Computed values

transition-state theory on optB88-vdW//r²SCAN+rVV10 predicts that the reaction C2H2N3* + H* → triazole at a full inhibitor layer of 1,2,4-triazole (bound by triazole + OH* → C2H2N3* + H2O; 2.7 per nm²) on amorphous Al₂O₃ surface with an OH density of 7.2 nm⁻² (1.11 nm² supercell) (remark: r2SCAN+rVV10 missed its lab check on layers' densities and losses; one patch of a glass that a learned potential made; the slab has a lower form; with estimated vibrations) has a log10 of the site-normalized net reaction rate in s⁻¹ at 150 °C, with competing channels neglected of -14.5, a log10 of the site-normalized net reaction rate in s⁻¹ at 250 °C, with competing channels neglected of -8.4, a log10 of the site-normalized net reaction rate in s⁻¹ at 350 °C, with competing channels neglected of -4.5 and a log10 of the site-normalized net reaction rate in s⁻¹ at 450 °C, with competing channels neglected of -1.8.
transition-state theory on ωB97M-V//r²SCAN+rVV10 predicts that the reaction FC6H4NH2 → C6H5FN* + H* (by N-H scission, opening one of the surface's Si-O bonds) on methylated amorphous SiO2 (a model of SiOCH), with 2.8 Si-CH3 and 1.4 OH per nm² (1.45 nm² cell, gas at 10 Pa) (remark: r2SCAN+rVV10 missed its lab check on sticking probabilities; one patch of a glass that a learned potential made; the product can fall back, so it assumes a further step that takes 1 s; the slab may have a lower form) has a log10 of the site-normalized net reaction rate in s⁻¹ at 150 °C, with competing channels neglected of -7.6, a log10 of the site-normalized net reaction rate in s⁻¹ at 250 °C, with competing channels neglected of -8.6, a log10 of the site-normalized net reaction rate in s⁻¹ at 350 °C, with competing channels neglected of -9.4 and a log10 of the site-normalized net reaction rate in s⁻¹ at 450 °C, with competing channels neglected of -10.0.
transition-state theory on r²SCAN+rVV10 predicts that the reaction [C4H9S]* + AlEt3 → Et* + [C4H9S]AlEt2 (AlEt3 = triethylaluminium) at a full inhibitor layer of butanethiol (bound by BuSH → C4H9S* + ½ H2; 5.9 per nm²), less one molecule per cell, on clean Mo(110) surface (1.54 nm² supercell, gas pressure 10 Pa) (remark: not checked against measurements; a higher saddle may lie on the way; from a constrained structure, not a true saddle; the separated products may be too high; the top may be a constrained point on the way into the layer; with estimated vibrations) has a log10 of the site-normalized net reaction rate in s⁻¹ at 150 °C, with competing channels neglected of -20.2, a log10 of the site-normalized net reaction rate in s⁻¹ at 250 °C, with competing channels neglected of -16.9 and a log10 of the site-normalized net reaction rate in s⁻¹ at 350 °C, with competing channels neglected of -14.6.
transition-state theory on rev-vdW-DF2//r²SCAN+rVV10 predicts that the reaction O-H* + HfCp2Me2 → O-Hf(C5H5)2Me* + CH4 (HfCp2Me2 = bis(cyclopentadienyl)dimethylhafnium) at a full inhibitor layer of bis(dimethylamino)dimethylsilane (bound by SiMe2(NMe2)2 + H* → SiC4H12N* + C2H7N; 1.7 per nm²) on amorphous HfO2 with 6.7 OH per nm² (1.19 nm² cell, gas at 10 Pa) (remark: not checked against measurements; one patch of a glass that a learned potential made; with estimated vibrations) has a log10 of the site-normalized net reaction rate in s⁻¹ at 150 °C, with competing channels neglected of -22.3, a log10 of the site-normalized net reaction rate in s⁻¹ at 250 °C, with competing channels neglected of -18.5 and a log10 of the site-normalized net reaction rate in s⁻¹ at 350 °C, with competing channels neglected of -16.0.
transition-state theory on rev-vdW-DF2//r²SCAN+rVV10 gives the reaction [C4H10O3P]H* + Ru(EtCp)2 → [C4H10O3P]Ru(EtCp)* + EtCpH (Ru(EtCp)2 = bis(ethylcyclopentadienyl)ruthenium) at a full inhibitor layer of butylphosphonic acid (bound by BuPO3H2 → PC4H10O3* + ½ H2; 5.7 per nm²), less one molecule per cell, on clean Ru(0001) surface (1.57 nm² supercell, gas pressure 10 Pa) (remark: not checked against measurements; from a constrained structure, not a true saddle; the final products' energy is unknown; the reference layer relaxed to a lower form; with estimated vibrations) a log10 of the site-normalized net reaction rate in s⁻¹ at 150 °C, with competing channels neglected of -40.3, a log10 of the site-normalized net reaction rate in s⁻¹ at 250 °C, with competing channels neglected of -32.9 and a log10 of the site-normalized net reaction rate in s⁻¹ at 350 °C, with competing channels neglected of -27.8.
transition-state theory on r²SCAN+rVV10 gives the reaction Hf(NMe2)4 → Hf(NMe2)3* + NMe2* (Hf(NMe2)4 = tetrakis(dimethylamido)hafnium) at a full inhibitor layer of acetic acid (bound by AcOH → C2H3O2* + ½ H2; 6.7 per nm²), less one molecule per cell, on clean Cu(111) surface (1.48 nm² supercell, gas pressure 10 Pa) (remark: not checked against measurements; the inhibitors move aside, over an unknown barrier; the product can fall back, so it assumes a further step that takes 1 s; with estimated vibrations) a log10 of the site-normalized net reaction rate in s⁻¹ at 150 °C, with competing channels neglected of -13.7, a log10 of the site-normalized net reaction rate in s⁻¹ at 250 °C, with competing channels neglected of -14.6 and a log10 of the site-normalized net reaction rate in s⁻¹ at 350 °C, with competing channels neglected of -15.2.
transition-state theory on rev-vdW-DF2//r²SCAN+rVV10 gives the reaction [C5H7O2]* + WCl5 → Cl* + [C5H7O2]WCl4* at a full inhibitor layer of acetylacetone (enol) (bound by Hacac → C5H7O2* + ½ H2; 2.7 per nm²) on bare W(110) (1.48 nm² cell, gas at 10 Pa) (remark: not checked against measurements; from a constrained structure, not a true saddle; the adsorbed precursor is ionized, so this holds only at about one per cell; the product can fall back, so it assumes a further step that takes 1 s; the top may be a constrained point on the way into the layer; with estimated vibrations) a log10 of the site-normalized net reaction rate in s⁻¹ at 250 °C, with competing channels neglected of -8.4, a log10 of the site-normalized net reaction rate in s⁻¹ at 400 °C, with competing channels neglected of -9.6 and a log10 of the site-normalized net reaction rate in s⁻¹ at 550 °C, with competing channels neglected of -10.3.
transition-state theory on ωB97M-V//r²SCAN+rVV10 predicts that the reaction N-H* + Ru(dmpd)2 → N-Ru(dmpd)* + Hdmpd (Ru(dmpd)2 = bis(2,4-dimethylpentadienyl)ruthenium) at a full inhibitor layer of acetic acid (bound by AcOH + NH2* → C2H3O2* + NH3; 4.3 per nm²) on NH₂/NH-terminated amorphous Si₃N₄ (4.3 NH₂/nm², 4.3 NH/nm²) (1.16 nm² supercell, gas pressure 10 Pa) (remark: not checked against measurements; a higher saddle may lie on the way; a spectator ligand has slipped on or left its metal; its edge-sharing tetrahedra may be unusually reactive; one patch of a glass that a learned potential made; the slab has a lower form; with estimated vibrations) has a log10 of the site-normalized net reaction rate in s⁻¹ at 150 °C, with competing channels neglected of -34.2, a log10 of the site-normalized net reaction rate in s⁻¹ at 250 °C, with competing channels neglected of -28.1 and a log10 of the site-normalized net reaction rate in s⁻¹ at 350 °C, with competing channels neglected of -23.9.
transition-state theory on optB88-vdW//r²SCAN+rVV10 predicts that the reaction Si-H* + Hf(NEtMe)4 → Si-Hf(NEtMe)3* + HNEtMe (Hf(NEtMe)4 = tetrakis(ethylmethylamido)hafnium) on Si(100)-(2×1), with one H on each dimer atom (1.18 nm² cell, gas at 10 Pa) (remark: r2SCAN+rVV10 missed its lab check on sticking probabilities; crowded by its periodic images) has a log10 of the site-normalized net reaction rate in s⁻¹ at 150 °C, with competing channels neglected of -0.3, a log10 of the site-normalized net reaction rate in s⁻¹ at 250 °C, with competing channels neglected of -1.1, a log10 of the site-normalized net reaction rate in s⁻¹ at 350 °C, with competing channels neglected of -1.7 and a log10 of the site-normalized net reaction rate in s⁻¹ at 450 °C, with competing channels neglected of -2.1.
transition-state theory on rev-vdW-DF2//r²SCAN+rVV10 predicts that the reaction iPrOH → OiPr* + H* (by O-H scission, with the H going to the surface's N; iPrOH = isopropanol) on bare TiN(100) slab (1.16 nm² supercell, gas pressure 10 Pa) (remark: this method missed its lab check on sticking probabilities; its electronic state is in doubt; the product can fall back, so it assumes a further step that takes 1 s) has a log10 of the site-normalized net reaction rate in s⁻¹ at 150 °C, with competing channels neglected of -4.7, a log10 of the site-normalized net reaction rate in s⁻¹ at 250 °C, with competing channels neglected of -6.2, a log10 of the site-normalized net reaction rate in s⁻¹ at 350 °C, with competing channels neglected of -7.2 and a log10 of the site-normalized net reaction rate in s⁻¹ at 450 °C, with competing channels neglected of -7.9.